First-principles data

- SiMe3F adsorbed on amorphous SiO2 with 4.1 OH per nm², associative (non-dissociative) adsorption at 0.69 nm⁻²: RPBE-D3//r2SCAN+rVV10 (remark: the same calculation in r2SCAN+rVV10 missed its lab check; one small patch, and a learned potential made the glass; the surface is metastable, as it has a lower form) adsorption energy E_ads (negative = exothermic) -0.83 eV
- T-phase (P4mm) BaTiO₃ (001) layer between two grounded Al (001) contacts, 17 cation planes thick, ending in TiO2, fcc Al strained to fit the film, abrupt single-domain model: r2SCAN+rVV10 (remark: not checked against measurements) electrode ε_2 (lower principal value, matched to film, tensile +) -0.5 %, maximum principal strain of the electrode matched to the film (tensile positive) -0.5 %
- the aqueous cleavage of the Si-H bond of SiH(SiH3)2-H (a cluster model of silicon) by OH⁻ with N(CH3)4⁺, 3 further explicit waters, etchant at 1 mol/L, its parts already together, associative path: ωB97M-V/C-PCM//B3LYP-D4 (remark: this method missed its lab check; the change with temperature is unreliable; rough, as its top isn't a saddle) lg(k/s⁻¹) per bond from Eyring theory at 80 °C and c(preassociated etchant) = 1 mol/L 2.8
- oxygen interstitial (O_i) in amorphous In-Ga oxide with In:Ga = 1:2, charge -2, as an oxide ion, with O bonded to Ga at 1.84 Å, Ga at 1.94 Å, In at 2.15 Å: DFT (r2SCAN) (remark: a learned potential made the glass) highest harmonic vibrational frequency of the defect atoms (host fixed) 596 cm-1, net charge on that O (Bader partitioning) -1.31 e
- (100) facet of HfF₄, ligand transfer F* + AlCl(CH3)2 → CH3* + AlFCl(CH3), which hands CH3 to a top Hf atom (originally bonded to 6 F), cell area 1.52 nm²: transition-state theory on HSE06-D3(BJ)//r2SCAN+rVV10 (remark: r2SCAN+rVV10 missed its lab check on barriers; a higher saddle may lie on the way; a lower path may exist; the barrier may be largely the molecule's release from another site; the products lie above the transition state) log10 of the gas-surface reaction rate per open site in s⁻¹ at 1 Torr and 350 °C, gas phase as the initial state 1.4, log10 of the unimolecular rate constant in s⁻¹ at 150 °C, adsorbed state to transition state -3.4, log10 of the unimolecular rate constant in s⁻¹ at 250 °C, adsorbed state to transition state -0.5, log10 of the unimolecular rate constant in s⁻¹ at 350 °C, adsorbed state to transition state 1.5
- Rh (Fm3̄m), substitutional beryllium dopant: r2SCAN + defect scattering theory residual resistivity increase per at.% of defects, dilute limit 3.24 μΩ cm per at.%
- low-density a-InGaZnO₄ model with ρ = 5.53 g·cm⁻³, O atom (bonded to 3 In and 1 Zn; 2.91 Å from the defect) at an O vacancy holding two H (charge +2; as one H on metal and a hydroxyl; the missing O was bonded to 2 In and 1 Zn; nearest metals In at 2.1 Å, In at 2.1 Å, Zn at 2.6 Å, Zn at 3.6 Å and Zn at 3.6 Å): HSE06 on r2SCAN geometries (remark: such values missed their lab check; a learned potential made the glass) ¹⁷O quadrupolar coupling constant C_Q -1.76 MHz
- EtSH adsorbed on chlorinated monoclinic HfO2(-111), with 2.3 terminal Cl and 6.9 bridging Cl per nm², associative (non-dissociative) adsorption at 0.76 nm⁻²: HSE06-D3//r2SCAN+rVV10 (remark: not checked against measurements) adsorption energy E_ads (negative = exothermic) -0.52 eV
- Ru(0001) with 4.0×10¹⁴ Cl/cm² on its terrace, etch step *RuCl + *Cl → RuCl2(g) (the Ru is an adatom, and takes Cl from the terrace), cell area 1.01 nm²: rev-vdW-DF2//r2SCAN+rVV10 (remark: not checked against measurements) reaction energy to the adsorbed product in its lowest form found -0.15 eV
- non-crystalline In–Ga–Zn oxide with [In]:[Ga]:[Zn] = 2:1:2, O atom (bonded to 2 In and 1 Zn; 3.25 Å from the defect) at an O vacancy holding one H (charge +1; as H on metal; the missing O was bonded to 3 In and 1 Zn; nearest metals Zn at 1.8 Å, In at 2.2 Å, In at 2.4 Å, In at 2.6 Å and In at 3.2 Å): DFT (r2SCAN) (remark: not checked against measurements; a learned potential made the glass; without the cell's charged background, about 0.2 eV higher per unit of positive charge; with the core hole its sign may differ) initial-state contribution to the O 1s binding energy shift from the average over O atoms in the defect-free film -0.07 eV, ΔE_B(O 1s, initial state) with respect to the same site in the defect-free cell -0.08 eV
- AlN, lithium substitutional on aluminum next to an oxygen substitutional on nitrogen, most stable configuration of each charge state: hybrid DFT (HSE06) (remark: not checked against measurements) algebraically smallest eigenvalue of P_ij, the elastic dipole tensor, in the 0 charge state (positive if the crystal expands) -1.1 eV, second-largest principal component of the elastic dipole tensor for charge state 0 (positive if the defect expands the lattice) 3.8 eV, largest eigenvalue of the defect force-dipole tensor at charge 0 (positive when the defect expands the lattice) 5.0 eV
- germanium (space group Fd-3m) substitutionally doped with antimony to 8.1×10²⁰ atoms/cm³ (1.85 atomic percent), periodic charge-neutral doping, pristine r2SCAN lattice constants, SOC not included, using the L-valley conduction band edge: DFT (r2SCAN) (remark: not checked against measurements) band velocity at E_F normalised to the undoped value after correction for band folding by the dopant array 1, Fermi-surface spectral weight of the unfolded band 98 %, Sb character of the band at the Fermi surface 4.4 %, host band weight on the substitution site before doping (at the Fermi surface) 1.9 %